OH-terminated amorphous Al2O3 (7.2 OH nm⁻²), reaction O-[C3H9Si]* + WOCl4 → O-WOCl3* + [C3H9Si]Cl at a full inhibitor layer of (dimethylamino)trimethylsilane (bound by SiMe3(NMe2) + H* → SiC3H9* + C2H7N; 2.7 per nm²), less one molecule per cell,, lateral cell area: 1.11 nm²; rev-vdW-DF2//r2SCAN+rVV10 (remark: not checked against measurements; one patch of a glass that a learned potential made; the slab has a lower form); transition-state energy (relative to the separated reactants): 0.16 eV; activation barrier (from the adsorbed state): 1.27 eV; reaction energy (from the separated reactants to the adsorbed products): -1.20 eV; reaction energy (from the separated reactants to the separated products): -0.69 eV
bare Ru(0001), reaction Ru(tmm)(CO)3 → C7H5O3Ru* + H* (by C-H scission; Ru(tmm)(CO)3 = tricarbonyl(trimethylenemethane)ruthenium) at a full inhibitor layer of diethyl sulfide (bound by Et2S → C2H5S* + C2H5*; 2.5 per nm²), 1.57 nm² cell; optB88-vdW//r2SCAN+rVV10 (remark: not checked against measurements; from a constrained structure, not a true saddle; the inhibitors move aside, over an unknown barrier; the top may be a constrained point on the way into the layer); transition-state energy (relative to the separated reactants): 0.32 eV; shift of the transition-state energy by the inhibitor (inhibited less uninhibited surface, each at its best site): 3.05 eV
OH-terminated amorphous HfO2 (6.7 OH nm⁻²), reaction O-H* + HfCpCl3 → O-Hf(C5H5)Cl2* + HCl (HfCpCl3 = trichloro(cyclopentadienyl)hafnium) at a full inhibitor layer of acetic acid (bound by AcOH + OH* → C2H3O2* + H2O; 6.7 per nm²), less one molecule per cell,, lateral cell area: 1.19 nm²; optB88-vdW//r2SCAN+rVV10 (remark: not checked against measurements; a surface atom is drawn up, over an unknown barrier; from a constrained structure, not a true saddle; one patch of a glass that a learned potential made); transition-state energy (relative to the separated reactants): 1.03 eV; activation barrier (from the adsorbed state): 2.25 eV; shift of the transition-state energy by the inhibitor (inhibited less uninhibited surface, each at its best site): 2.22 eV
methylated amorphous SiO2 (a model of SiOCH), with 2.8 Si-CH3 and 1.4 OH per nm², reaction CCTBA → Co2(CO)5(C6H10)* + CO (CCTBA = dicobalt hexacarbonyl tert-butylacetylene) at a full inhibitor layer of (dimethylamino)trimethylsilane (bound by SiMe3(NMe2) + H* → SiC3H9* + C2H7N; 0.7 per nm²), 1.45 nm² cell; rev-vdW-DF2//r2SCAN+rVV10 (remark: not checked against measurements; one patch of a glass that a learned potential made; the slab may have a lower form); transition-state energy (relative to the separated reactants): 1.64 eV; activation barrier (from the adsorbed state): 2.28 eV; shift of the transition-state energy by the inhibitor (inhibited less uninhibited surface, each at its best site): 0.82 eV
clean Mo(110) surface, reaction Mo(CO)6 → Mo(CO)5* + CO* at a full inhibitor layer of N,N-dimethylaniline (bound by PhNMe2 → C8H10N* + ½ H2; 2.0 per nm²), lateral cell area: 1.54 nm²; r2SCAN+rVV10 (remark: not checked against measurements; from a constrained structure, not a true saddle); transition-state energy (relative to the separated reactants): -0.30 eV; activation barrier (from the adsorbed state): 0.32 eV; shift of the transition-state energy by the inhibitor (inhibited less uninhibited surface, each at its best site): 5.02 eV
bare W(110), reaction [C6H5N]H* + Hf(NMe2)4 → [C6H5N]Hf(NMe2)3* + HNMe2 (Hf(NMe2)4 = tetrakis(dimethylamido)hafnium) at a full inhibitor layer of aniline (bound by aniline → C6H6N* + ½ H2; 2.7 per nm²), 1.48 nm² cell; optB88-vdW//r2SCAN+rVV10 (remark: not checked against measurements); transition-state energy (relative to the separated reactants): -0.01 eV; activation barrier (from the adsorbed state): 1.11 eV; reaction energy (from the separated reactants to the adsorbed products): -0.99 eV; reaction energy (from the separated reactants to the separated products): -0.63 eV
bare TiN(100), reaction [C7H5O2]* + MoCl5 → Cl* + [C7H5O2]MoCl4* at a full inhibitor layer of benzoic acid (bound by PhCOOH → C7H5O2* + ½ H2; 5.6 per nm²), 1.78 nm² cell; optB88-vdW//r2SCAN+rVV10 (remark: not checked against measurements; from a constrained structure, not a true saddle; its electronic state is in doubt); transition-state energy (relative to the separated reactants): 7.92 eV
clean Cu(100) surface, reaction Hf(NMe2)4 → Hf(NMe2)3* + NMe2* (Hf(NMe2)4 = tetrakis(dimethylamido)hafnium) at a full inhibitor layer of butanethiol (bound by BuSH → C4H9S* + ½ H2; 5.9 per nm²), less one molecule per cell,, lateral cell area: 1.01 nm²; r2SCAN+rVV10 (remark: not checked against measurements; a surface atom is drawn up, over an unknown barrier; from a constrained structure, not a true saddle; its electronic state is in doubt; the reference layer relaxed to a lower form); transition-state energy (relative to the separated reactants): 3.77 eV; activation barrier (from the adsorbed state): 4.45 eV
amorphous MoO3 with 4.1 OH per nm² (a model of molybdenum's native oxide), carrying the product of Ru(PhEt)(Et-chd) → Ru(PhEt)* + Et-chd, reaction Ru(PhEt)* + H2 → Ru(H2)* + PhEt, lateral cell area: 1.46 nm²; rev-vdW-DF2//r2SCAN+rVV10 (remark: not checked against measurements; a lower path may exist; from a constrained structure, not a true saddle; its electronic state is in doubt; one patch of a glass that a learned potential made; the precursor's own reaction is doubtful); transition-state energy (relative to the separated reactants): 0.59 eV
Si0.5Ge0.5(100)-2×1 surface with one hydrogen atom bonded to each end of every dimer, reaction Si-H* + MoOCl4 → Si-Cl* + MoHOCl3, lateral cell area: 1.22 nm²; HSE06-D3(BJ)//r2SCAN+rVV10 (remark: r2SCAN+rVV10 missed its lab check on barriers; a higher saddle may lie on the way; a lower path may exist; one random arrangement of the alloy); transition-state energy (relative to the separated reactants): -0.42 eV
bare Pt(111), reaction [C2H3O2]* + Ru(tmm)(CO)3 → [C2H3O2]Ru(tmm)(CO)2* + CO (Ru(tmm)(CO)3 = tricarbonyl(trimethylenemethane)ruthenium) at a full inhibitor layer of acetic acid (bound by AcOH → C2H3O2* + ½ H2; 7.2 per nm²), less one molecule per cell,, 1.67 nm² cell; optB88-vdW//r2SCAN+rVV10 (remark: not checked against measurements; an unconfirmed saddle); transition-state energy (relative to the separated reactants): 1.37 eV
hydroxyl-covered hexagonal La2O3(0001) (OH coverage 10.0 nm⁻²), reaction MoCl5 → MoCl4* + Cl* at a full inhibitor layer of aniline (bound by aniline + OH* → C6H6N* + H2O; 3.3 per nm²), less one molecule per cell,, lateral cell area: 1.20 nm²; r2SCAN+rVV10 (remark: not checked against measurements; a surface atom is drawn up, over an unknown barrier; from a constrained structure, not a true saddle; other bonds change too; the slab has a lower form; the surface has many forms, and lower ones may exist); transition-state energy (relative to the separated reactants): -2.89 eV; shift of the transition-state energy by the inhibitor (inhibited less uninhibited surface, each at its best site): 1.30 eV